Calculated properties

| Formula | Case | Functional | Remark | C_Q(⁷¹Ga) [MHz] | Electric-field-gradient (EFG) asymmetry η |
|---|---|---|---|---|---|
| amorphous Ga-Zn oxide (Ga:Zn = 5:1) | Ga atom (bonded to 4 O at 1.83 to 1.86 Å), defect-free, quenched sample 3 | r²SCAN | such values missed their lab check; a learned potential made the glass | 3.9 | 0.33 |
| amorphous oxide of In and Ga in the atomic ratio 1:5 | Ga atom (with a share of the trapped electrons; neighbours O at 1.87, 1.88 and 1.92 Å; nearest metal Ga at 2.41 Å; 2.88 Å from the defect) at interstitial H (charge -1; as a hydroxyl; nearest metals Ga at 2.6 Å, Ga at 2.7 Å, Ga at 2.8 Å, Ga at 2.9 Å and Ga at 3.0 Å) | r²SCAN | such values missed their lab check; a learned potential made the glass; metals trap two of the electrons, and in HSE06 such forms are almost never as stable as charge +1; includes a lasting rearrangement of the glass | -21.5 | 0.58 |
| amorphous oxide of Ga and Zn in the atomic ratio 2:1 | Ga atom (bonded to 4 O; 3.89 Å from the defect) at interstitial H (charge +1; as a hydroxyl; nearest metals Ga at 2.2 Å, Ga at 2.4 Å, Ga at 2.6 Å, Ga at 3.1 Å and Zn at 3.3 Å) | r²SCAN | such values missed their lab check; a learned potential made the glass | 20.5 | 0.30 |
| amorphous mixed oxide of indium, gallium and zinc in the atomic proportions 1:4:1 | Ga atom (neighbours O at 1.86, 1.96, 2.01 and 2.03 Å; H at 1.57 Å; nearest metal Ga at 2.90 Å; 1.57 Å from the defect) at an O vacancy with one H 2.6 Å away (charge -1; as H on metal; the missing O was bonded to 1 In and 2 Ga; the metals nearest to the vacant site are Ga at 1.4 Å, In at 1.9 Å, Ga at 2.1 Å, Zn at 3.1 Å and Ga at 3.4 Å) | r²SCAN | such values missed their lab check; a learned potential made the glass; metals trap two of the electrons, and in HSE06 such forms are almost never as stable as charge +1 | -26.7 | 0.72 |